DFT results

| compound | symmetry | system | functional | remark | result |
|---|---|---|---|---|---|
| [Ti(H₂O)₇]4+ (solvent: water) | - | capped trigonal prismatic, singlet | ωB97M-V/SMD//B3LYP-D4 with no outer waters | - | lowest Ti–OH2 Wiberg bond index 0.46; max Wiberg BO for Ti–aqua bonds 0.56 |
| α-quartz SiO2 | P3221 | interstitial Cu, net spin 1 μB at charge 0 and 0 μB at charge -1, in a metastable form at charge 0 | r2SCAN | one charge is never the lowest (negative U); such energies were too low in their lab check | vertical emission energy for radiative electron capture at charge state 0 2.47 eV; vertical excitation energy from the defect level to the CBM, initial charge state -1 4.66 eV; vertical photoluminescence energy for hole capture at charge -1 1.95 eV; optical ionization energy (vertical) for hole detrapping from charge 0 4.13 eV |
| La_Ta in a-Ta₃₆Si₁₄N₅₀ | - | mean across local environments, one per site | PBEsol on r2SCAN geometries | not checked against measurements; a learned potential made the glass; only 1 site gave a value | ΔE_sub, reference: bulk La, bulk Ta -0.93 eV |
| wurtzite GaN | P6₃mc | Na_Ga center, charge state -2, free-carrier scattering neglected, defect concentration 1 × 10²⁰ cm⁻³, directionally averaged | HSE06 (partly with r2SCAN force constants) + T-matrix and Boltzmann transport | the same calculation in r2SCAN missed its lab check on dopants that give free carriers; the defect's scattering is probably a little low | relative lowering of the 300 K lattice thermal conductivity 43 %; thermal resistivity increment ΔW (300 K) 3.2 m K/kW |